monoclinic La<sub>2</sub>C<sub>2</sub>Bi [C2/c] | r2SCAN meta-GGA | resistivity times mean free path along worst axis: 46.4 ×10⁻¹⁶ Ω m²
hexagonal Sc<sub>5</sub>Ge<sub>3</sub> [P6<sub>3</sub>/mcm] | r2SCAN meta-GGA | resistivity times mean free path along worst axis: 40.1 ×10⁻¹⁶ Ω m²